Calculated properties

B3LYP-D4/C-PCM predicts that the third intermediate in the aqueous cleavage of the Si-N bond of Si(NHSiH3)(OSiH3)(OH)-NHSiH3 (a cluster model of silicon oxynitride) by HF2⁻ (3 further explicit waters, etchant at 1 mol/L, associative path; at this point: adduct) has a Si-N distance (bond to the leaving group) of 2.017 Å, a Si-F distance (new bond) of 1.722 Å and an angle between the new bond and the bond to the leaving group of 177 degrees.
r2SCAN+rVV10//rev-vdW-DF2 gives the C<sub>2</sub>H<sub>5</sub> + O → C<sub>2</sub>H<sub>4</sub> + OH reaction with all species adsorbed on Ni(111) (remark: the same calculation in rev-vdW-DF2 missed its lab check) an activation barrier from the separately adsorbed reactants of 0.93 eV.
ωB97X-D3(BJ) predicts that gaseous GaH(OH)2⁺ (doublet, cation of: hydridodihydroxogallium) has a zero-point energy of 0.886 eV, a lowest harmonic wavenumber of 265 cm-1 and a highest harmonic wavenumber of 3773 cm-1.
rev-vdW-DF2//r2SCAN+rVV10 gives aniline adsorbed on amorphous Ta<sub>2</sub>O<sub>5</sub> with 4.7 OH/nm² (lateral cell area: 1.27 nm²) (remark: not checked against measurements; one patch of a glass that a learned potential made; the slab has a lower form) a molecular adsorption energy (negative if bound) of -1.35 eV.
r2SCAN predicts that interstitial O at the coincidence interface of NiAl(110) with Ta-terminated WC-type TaN(0001) (one solute atom per 1.51 nm², matched at 13:20 surface cells, rotated by 16.1°, TaN strained by 1.5% and -0.6%) (remark: not checked against measurements; an idealized interface, with no sites tried inside the TaN; the host has moments that may be an artifact; the conductor would break within itself first) has a free-surface segregation energy from an interstitial site in bulk NiAl (negative if bound) (solute on the NiAl fracture surface) of -2.68 eV.
r2SCAN+rVV10//rev-vdW-DF2 predicts that an adlayer of atomic Zn on Rh(111) (1.01 nm² cell) (remark: not checked against measurements; at best metastable in rev-vdW-DF2; lies above a mixture of thinner and denser layers in rev-vdW-DF2; the slab's lower magnetic state isn't used) has a mean adsorption energy per adsorbate (negative if bound) (17.9 per nm²) of -2.29 eV.
B2GP-PLYP-D3(BJ)//ωB97X-D3(BJ) predicts that gaseous BMe2(OH) (name: hydroxydimethylborane) (remark: not checked against measurements) has a vertical ionization energy of 10.85 eV and an adiabatic ionization energy of 9.90 eV.
r2SCAN+rVV10 predicts that HfF<sub>4</sub> adsorbate on the (101) surface of α-cristobalite SiO<sub>2</sub> bearing 2.4 Me3SiO– and 2.4 OH groups per nm² (undissociated, 0.61 molecules/nm²) (remark: distant slab atoms move, so it may depend on the cell's size; one of several forms of this termination) has a deformation energy of the surface of 0.27 eV, a deformation energy of the adsorbate of 0.33 eV, an interaction energy of the deformed adsorbate and surface of -1.84 eV, a nonlocal dispersion term of the adsorption energy of -0.40 eV, a zero-point energy change on adsorption of 0.03 eV and a highest harmonic wavenumber of the adsorbate of 678 cm-1.
PBE0-D3(BJ)//ωB97X-D3(BJ) gives gaseous RuF(CO)2 (name: dicarbonylfluororuthenium) (remark: not checked against measurements; a ground state's spin is unsure) an adiabatic ionization energy of 9.22 eV.
HSE06 gives Ru in an interstitial position (Ru<sub>i</sub>) in wurtzite BeO (remark: a lower state may be missing; a further charge may be stable; this method missed its lab check) a lowest stable charge of -4 e.
B2GP-PLYP-D3(BJ)//ωB97X-D3(BJ) gives the gas-phase dissociative ionization e⁻ + HfCpH3 → HfH3⁺ + Cp + 2 e⁻ (remark: not checked against measurements) a thermochemical threshold energy at 0 K of 12.43 eV.
rev-vdW-DF2 gives gaseous Co(acac)3 (from the crystal with space group P21/c, 4 formula units per primitive cell) a dipole moment of 0.01 D, a lowest harmonic wavenumber of 28 cm-1 and a mean Co-O bond length of 1.885 Å.
scalar-relativistic r2SCAN predicts that the Ni + Sr system (two neutral atoms in free space) (ΔE = E<sub>pair</sub> − ΣE_atom, lowest electronic state identified) (remark: not checked against measurements) has an interaction energy (0.25 Å apart) of 10801.6 eV, an interaction energy (0.3 Å apart) of 7065.8 eV, an interaction energy (0.35 Å apart) of 4686.8 eV, an interaction energy (0.4 Å apart) of 3257.0 eV, an interaction energy (0.45 Å apart) of 2337.8 eV and an interaction energy (0.5 Å apart) of 1703.2 eV.
r2SCAN on HSE06 geometries predicts that the N-H pair (N<sub>C</sub>–H<sub>i</sub>) in 4H-SiC (4H polytype, charge +1, spin 1/2, on the quasi-cubic site of C, about Cs symmetry, nucleus: N with 4 Si at 1.89 to 1.92 Å, part of the defect, 2.3 Å from the atom with the most spin) (remark: this charge is never the stable one) has a quadrupole coupling eQVzz/h of ¹⁴N of -0.14 MHz and a net spin on the atom (in its Voronoi cell) of 0.021 electrons.
LDA gives perovskite-structured LaAlO<sub>3</sub> (I4/mcm phase, (001) film, biaxial strain of -3%, a ≤ b in pseudocubic notation) (remark: the same calculation in r2SCAN+rVV10 missed its lab check; r2SCAN+rVV10 missed a lab check of how strain shifts anatase's soft mode) a soft-mode frequency along a of 209 cm-1, a soft-mode frequency along b of 209 cm-1, a soft-mode frequency along c of 203 cm-1, a soft-mode share of the ionic permittivity along a of 0.72, a soft-mode share of the ionic permittivity along b of 0.72 and a soft-mode share of the ionic permittivity along c of 0.75.
optB88-vdW//rev-vdW-DF2 predicts that the reaction 6 AlH3(N(CH3)3)(g) + 1/2 [ScI3]2(g) → Al3Sc(s) + 3 AlI(g) + 6 N(CH3)3(g) + 9 H2(g) (remark: this method missed its lab check, putting depositions too far uphill) has an electronic reaction energy of 5.54 eV, a reaction free energy with each gas at 1 bar (200 °C) of -1.81 eV, a reaction free energy with each gas at 1 bar (300 °C) of -3.23 eV and a reaction free energy with each gas at 1 bar (400 °C) of -4.67 eV.
transition-state theory on r2SCAN+rVV10 gives the reaction N-H* + AsH3 → N-AsH2* + H2 on amorphous Si3N4 with 4.3 NH2 and 4.3 NH per nm² (1.16 nm² cell, gas at 10 Pa) (remark: this method missed its lab check on sticking probabilities; its edge-sharing tetrahedra may be unusually reactive; one patch of a glass that a learned potential made; the saddle covers only part of the step; the slab has a lower form) a log10 of the net rate per site in s⁻¹, ignoring competing reactions (150 °C) of -23.2, a log10 of the net rate per site in s⁻¹, ignoring competing reactions (250 °C) of -18.7, a log10 of the net rate per site in s⁻¹, ignoring competing reactions (350 °C) of -15.6 and a log10 of the net rate per site in s⁻¹, ignoring competing reactions (450 °C) of -13.4.
HSE06 predicts that nitrogen vacancy (V_N) in the vicinity of the Si<sub>3</sub>N<sub>4</sub>/Si(001) interface (distance from interface 1 into the Si: 0.1 Å) (remark: one site in one model; shallow levels aren't counted) has a stable charge with the Fermi level at the VBM of Si of 1 e and a stable charge with the Fermi level at the CBM of Si of -1 e.
ωB97X-D3(BJ) (ωB97X-V for some structures) predicts that the post-reaction complex of the ligand exchange MoOF<sub>4</sub> + Al(CH<sub>3</sub>)<sub>2</sub>Cl → MoOClF<sub>3</sub> + Al(CH<sub>3</sub>)<sub>2</sub>F in the gas phase (singlet spin state) has an entropy at 298 K and 1 bar relative to the separated reactants of -173.6 J/(mol K).
r2SCAN+rVV10 + transition-state theory with a kT/h prefactor gives a dangling bond of Si3≡C• type near the SiO<sub>2</sub> interface with both polar faces of 4H-SiC (model 4) (0.8 Å into the 4H-SiC from interface 2, the C face, (000-1), of 4H-SiC against SiO2, total charge 0, reaction: C• + H2 → C-H + H) (remark: one path at one site in one model; the same calculation in HSE06 missed its lab check) a log10 of the zero-point-corrected forward rate per second (at 125 °C) of 9.3, a log10 of the zero-point-corrected forward rate per second (at 400 °C) of 11.0, a log10 of the zero-point-corrected reverse rate per second (at 125 °C) of 10.1 and a log10 of the zero-point-corrected reverse rate per second (at 400 °C) of 11.5.
a collision-limit estimate on ωB97M(2)//PBE0-D3(BJ) gives the gas-phase reaction Sn(NH2)(NMe2)3 → Sn(NH2)(NMe2)2 + NMe2 (remark: not checked against measurements) a log10 of an upper bound on the high-pressure rate constant in s⁻¹ (200 °C) of -7.0, a log10 of an upper bound on the high-pressure rate constant in s⁻¹ (300 °C) of -2.3 and a log10 of an upper bound on the high-pressure rate constant in s⁻¹ (400 °C) of 1.1.
r2SCAN+rVV10 gives a gain peak (mostly the antisymmetric As-H stretch of AsH2 bonded to Ge) in the infrared difference spectrum (after less before, reacting groups only, field normal to the surface, 20 cm-1 line width) of the step AsH3(g) → AsH2* + H* (at the two atoms of one dimer (bare Ge and bare Ge)) on otherwise hydrogen-saturated 2×1 silicon (001) surface (lateral cell size 2.4 nm²) (remark: not checked against measurements; this method's intensities are noisy on Si and Ge, and weak ones by twofold or more; the product may have lower forms) an infrared intensity gained (per cell, as that of one line of the same height) of 4.5 km/mol.
harmonic transition-state theory on rev-vdW-DF2 gives the reaction AlHI2* → AlI2* + H* on Mo(110) (remark: this method missed its lab check on barriers; a bond is so stretched that an adsorbate may be little more than its pieces; no saddle, as the path falls straight to the products; a reactant or product has no intact minimum; further bonds break past the saddle) a log10 of the forward rate constant in s⁻¹ (200 °C) of 12.3, a log10 of the forward rate constant in s⁻¹ (300 °C) of 12.4 and a log10 of the forward rate constant in s⁻¹ (400 °C) of 12.5.
rev-vdW-DF2 gives the reaction RuO(dmbd)* → RuO* + dmbd* on Ru(10-15) (dmbd: 2,3-dimethylbutadiene) (remark: this method missed its lab check) an activation barrier from the adsorbed reactant of 0.28 eV.
r2SCAN gives a Ga atom (bonded to 5 O; 2.44 Å from the defect) at an O vacancy holding two H (charge +2; as one H on metal and a hydroxyl; the missing O was bonded to 4 In; nearest metals In at 2.0 Å, In at 2.3 Å, In at 2.4 Å, In at 2.7 Å and In at 3.6 Å) in a-In–Ga–Zn–O with cation ratio In:Ga:Zn = 2:1:1 (remark: such values missed their lab check; a learned potential made the glass) a quadrupole coupling C_Q of ⁷¹Ga of 18.1 MHz and a field-gradient asymmetry η of 0.67.
CCSD(T)//ωB97X-D3(BJ) gives gaseous SiMe2F2 (name: difluorodimethylsilane) (remark: not checked against measurements) a vertical ionization energy of 11.56 eV and an adiabatic ionization energy of 10.63 eV.
ωB97X-D3(BJ) gives the gas-phase reaction MoO2Br2 + SiCl(OSiH3)3 → MoO(OSi(OSiH3)3)Br2Cl (second reactant: a molecular model of a chloride; surface modeled: silica) (remark: another of the model's groups binds in the highest saddle, which may lie too low) an activation entropy at 298 K and 1 bar (from separated reactants, singlet path) of -247.3 J/(mol K) and a zero-point contribution to the activation enthalpy (from separated reactants, singlet path) of 6.4 kJ/mol.
LAK on r2SCAN geometries gives a Ga atom (neighbours O at 1.82, 1.84, 1.92 and 2.04 Å; nearest metal Ga at 2.83 Å; 1.94 Å from the defect) at an O vacancy (charge +1; the missing O was bonded to 2 Ga; nearest metals Ga at 1.8 Å, Ga at 1.9 Å, Ga at 2.6 Å, Ga at 3.6 Å and Ga at 3.6 Å) in am-Ga<sub>2</sub>O<sub>3</sub> (remark: not checked against measurements; a learned potential made the glass; the structure isn't a minimum in HSE06; the isotropic part lacks core polarization; this form is never the stable one in HSE06) an isotropic ⁶⁹Ga hyperfine coupling of 207 MHz, a principal ⁶⁹Ga hyperfine value (smallest in size) of 180 MHz, a principal ⁶⁹Ga hyperfine value (middle in size) of 182 MHz and a principal ⁶⁹Ga hyperfine value (largest in size) of 261 MHz.
ωB97M-V//r2SCAN+rVV10 predicts that the reaction [C6H6N]* + Mo(MeCp)(CO)2(NO) → [C6H6N]Mo(MeCp)(CO)(NO)* + CO (Mo(MeCp)(CO)2(NO) = dicarbonyl(methylcyclopentadienyl)(nitrosyl)molybdenum) at a full inhibitor layer of aniline (bound by aniline + OH* → C6H6N* + H2O; 4.5 per nm²), less one molecule per cell, on amorphous Al<sub>2</sub>O<sub>3</sub> with 7.2 OH/nm² (lateral cell area: 1.11 nm²) (remark: not checked against measurements; one patch of a glass that a learned potential made; the slab has a lower form) has a reaction energy (from the separated reactants to the adsorbed products) of -0.13 eV and a reaction energy (from the separated reactants to the separated products) of -0.01 eV.
PBE0-D3(BJ) on r2SCAN+rVV10 geometries gives the reaction Hf-O + HF → Hf-F + H-O of one molecule with one Hf-O bond in amorphous Hf2Si2O5N2 (at one 1.89 Å bond picked as typical, with the attacked Hf bonded to 3 O and 2 N, and the leaving O to 1 Si and 1 Hf at an angle of 157° to the bond) (remark: a learned potential made the glass) a computed gap of the cell at Γ (before the molecule comes) of 4.96 eV and a computed gap of the cell at Γ (with the molecule beside it, before it reacts) of 4.98 eV.
ωB97M-V/SMD//B3LYP-D4 gives aqueous-phase scission of the silicon–oxygen bond in Si(OSiH<sub>3</sub>)(OH)<sub>2</sub>-OH (a molecular model for SiO<sub>2</sub>) by the HF<sub>2</sub>⁻ ion (3 additional explicit water molecules, 1 M etchant, associative mechanism) (remark: this method missed its lab check) an electronic energy of the reactant complex relative to the separated reactants of -65.7 kJ/mol, an electronic energy of the first transition state relative to the separated reactants (Si-F forms and H transfer) of -22.1 kJ/mol, an electronic energy of the first intermediate relative to the separated reactants (adduct) of -48.1 kJ/mol, an electronic energy of the second transition state relative to the separated reactants (2 H transfers) of -29.7 kJ/mol, an electronic energy of the second intermediate relative to the separated reactants (adduct) of -49.7 kJ/mol and an electronic energy of the third transition state relative to the separated reactants (Si-O breaks) of -44.2 kJ/mol.
B2GP-PLYP-D3(BJ)//ωB97X-D3(BJ) gives the gas-phase ion-pair formation e⁻ + PH(NMe2) → PH⁻ + NMe2⁺ + e⁻ (remark: not checked against measurements; a ground state's spin is unsure; the ion is taken intact, though it has a lower isomer) a thermochemical threshold energy at 0 K of 10.82 eV.